{"formula": "Ba-doped m-Hf₀.₅Zr₀.₅O₂ (P21/c), 3.12 cat% Ba, with 1.56% compensating O vacancies", "case": "on a (111) polar-phase template at 0% epitaxial strain, in its own energetically favored orientation, one Zr₁₆Hf₁₅BaO₆₃ quasirandom configuration", "xc": "r²SCAN+rVV10", "remark": "the monoclinic phase is strongly distorted", "mean Bader charge of Zr [e]": 2.69}
{"formula": "wurtzite AlN", "case": "Ga incorporated on the Al sublattice neighboring Si incorporated on the Al sublattice, q = -1", "xc": "r2SCAN meta-GGA", "Bader charge of N (mean over 2 atoms 6.3 Å from the defect's centre) [e]": -2.41}
{"formula": "(001) face of bare monoclinic HfO₂", "case": "ordered monolayer of the carboxylic acid C8H8O2 (R-COOH → RCOO* + H*, R = benzyl, H* on a surface anion)", "xc": "BEEF-vdW on rev-vdW-DF2 geometries", "remark": "not checked against measurements; the surface may rebuild to a lower form; a small difference, which magnifies errors; at one density or more, includes a rearrangement of the surface", "reaction energy per added molecule (on going from 2.53 to 3.79 per nm², negative if favourable) [eV]": -1.3}
{"formula": "4H-SiC", "case": "S incorporated on the C sublattice neighboring O at an interstitial site, 4H polytype, charge +1, spin 1/2, on the quasi-cubic site of C, about C1 symmetry, nucleus: S with 4 Si at 2.17 to 2.30 Å, part of the defect, 5.59 Å from the atom with the most spin", "xc": "r²SCAN on HSE06 geometries", "remark": "this charge is never the stable one", "quadrupole coupling eQVzz/h of ³³S [MHz]": 6.59, "net spin on the atom (in its Voronoi cell) [electrons]": 0.001}
{"formula": "hydroxylated α-Al2O3(0001), with 15.3 bridging OH per nm²", "case": "band of the bend of OH bonded to two Al (the highest in wavenumber of 3 such; 2 modes per cell) at the reacting site after the step O-H* + (O)2HfCl2* → (O)3HfCl* + HCl (earlier: HfCl4 binds at O-H and loses Cl as HCl, then the grafted group loses Cl as HCl to another O-H), 1.4 nm² cell", "xc": "DFT (PBEsol)", "remark": "not checked against measurements; the product may have lower forms", "infrared intensity (per cell, field normal to the surface) [km/mol]": 5.7}
{"formula": "step Ir(cyclo-CCH₂CH₂CHCHCH₂CH₂CH)(EtCp)* → Ir(EtCp)* + cyclo-CCH₂CH₂CHCHCH₂CH₂CH* on Ir(211)", "xc": "RPBE//rev-vdW-DF2", "remark": "an adsorbate's ring lies on the surface, and has nearly left its metal; the saddle has no imaginary mode on a rigid slab", "activation barrier from the adsorbed reactant [eV]": 0.22}
{"formula": "a-SiO₂ with a low mass density", "case": "reaction Si-O + NH3 → Si-NH2 + H-O of one molecule with one Si-O bond, attack on the Si of an SiO4 unit at one 1.63 Å bond chosen for a low saddle point, leaving O shared by 2 Si with a bridging angle of 125°", "xc": "rev-vdW-DF2 on r²SCAN+rVV10 geometries", "remark": "barely checked against measurements; the glass is a bond-switching model; probably about 0.2 eV too low, to judge by coupled cluster on molecules", "transition-state energy (relative to the free gas and the empty glass) [eV]": 0.58, "activation barrier (from the molecule's lowest state beside the bond) [eV]": 1.40}
{"formula": "Ni", "sg": "Fm-3m", "case": "free-standing 2.94 nm thick (100) film, 17 atomic layers, 300 K, current along [001]", "xc": "r²SCAN on rescaled PBEsol geometries", "remark": "not checked against measurements", "ballistic conductance per width (Fermi level shifted by -0.2 eV) [G₀/nm]": 53.7, "ballistic conductance per width (Fermi level shifted by -0.1 eV) [G₀/nm]": 54.8, "ballistic conductance per width (Fermi level shifted by +0.1 eV) [G₀/nm]": 60.8, "ballistic conductance per width (Fermi level shifted by +0.2 eV) [G₀/nm]": 57.5}